Computed values

When the (1 1 0) surface plane of Al2Co3W (space group P4/mmm) (film thickness 3.9 Å) is calculated with r²SCAN, the E_vac − EF is 4.7 eV.
We ran LDA on the (1 0 0) surface plane of NiTiGeSi (space group Pmn21) (film thickness 3.8 Å) and found that its E_vac − EF is 4.8 eV.
When the (100) surface of NbIr (space group Pmma) (13.7 Å film) is calculated with TM, the E_vac − EF is 4.3 eV.
We ran WC on the (11-20) surface plane of GaCuSr2 (space group R3m) (film thickness 4.3 Å) (remark: doubtful) and found that its E_vac − EF is 2.0 eV.
We ran r²SCAN on Sb_Se (site 4 of 6) in a sheet of WZrPdSe6 (1 out of 18) (remark: doubtful) and found that its E_vac − EF is 5.5 eV.
We ran r²SCAN on the (0 0 1) surface plane of Ga2Ti (space group I41/amd) (film thickness 6.0 Å) and found that its E_vac − EF is 4.2 eV.
We ran r²SCAN on the (1 1 0) surface plane of BiAu3Mg2 (space group P4/mmm) (film thickness 7.1 Å) and found that its E_vac − EF is 4.1 eV.
When the (0 0 1) surface plane of rock-salt uranium antimonide (film thickness 9.1 Å) is calculated with PBEsol+SOC, the E_vac − EF is 3.7 eV.
When the (1 1 0) surface plane of InSc2Mg (space group Pmmm) (film thickness 10.3 Å) is calculated with vdW-DF-cx, the E_vac − EF is 3.4 eV.
When a sheet of PdNb2S4Se2 (space group C2/m) (1 layer) is calculated with r2SCAN+D3(BJ)-ATM, the E_vac − EF is 5.4 eV.
We ran HSE12 on a free-standing 2D crystal of ScGe2Sb3Te8 (space group Cm) (2-layer slab) (remark: doubtful) and found that its E_vac − EF is 4.4 eV.
We ran HISS on the (1 0 0) surface plane of Ni8Pt2Fe (space group C2/m) (film thickness 6.2 Å) (remark: doubtful: the cells may be in different spin or electronic states, so their differences needn't come from the stated change) and found that its E_vac − EF is 4.7 eV.
When the (1 1 0) surface plane of ZnIr2Cr (space group P4/mmm) (film thickness 5.8 Å) is calculated with r²SCAN (remark: doubtful), the E_vac − EF is 5.0 eV.
When the (1 1 0) surface plane of AuNi2Pt3 (space group P4/mmm) (film thickness 7.7 Å) is calculated with LDA, the E_vac − EF is 5.6 eV.
We ran HSE06 on the (1 1 0) surface plane of Ni4Fe3Mn3 (space group P4/mmm) (film thickness 6.9 Å) (remark: doubtful) and found that its E_vac − EF is 4.3 eV.
When the (0001) surface of In (space group P63/m) (9.8 Å film) is calculated with PBEsol, the E_vac − EF is 4.0 eV. In experiments on In (I4/mmm), the work function is 4.15 eV (polycrystal).
We ran HSE06 on the (110) surface of Ir2InGa (space group P4/mmm) (6.3 Å film) and found that its E_vac − EF is 4.7 eV.
We ran PBEsol on the (1 0 0) surface plane of FeLaGe3 (space group I4mm) (film thickness 6.5 Å) and found that its E_vac − EF is 4.0 eV.
We ran optB88-vdW on the (1 0 0) surface plane of Y4SiGeS2 (space group I-4m2) (film thickness 11.3 Å) and found that its E_vac − EF is 3.9 eV.
When the (110) surface of MgAgBi (space group F-43m) (7.0 Å film) is calculated with LDA, the E_vac − EF is 4.3 eV.
We ran MS-PBEl on a (010)-oriented slab of FeReP (~8 Å thick, outermost Fe replaced by Ru) and found that its E_vac − EF is 4.9 eV.
When a (010)-oriented slab of Al2Ru3Ti (~13 Å slab cut parallel to {110} of the cubic parent structure, with Ag occupying the outermost Al sites) is calculated with PBEsol, the E_vac − EF is 4.8 eV.
We ran r²SCAN on a (0001) film of TaRu3 (about 9 Å thick, with Al for the outermost Ru) and found that its E_vac − EF is 4.4 eV.
When the (1 1 0) surface plane of InZnScY (space group F-43m) (film thickness 7.5 Å) is calculated with HSE06, the E_vac − EF is 3.9 eV.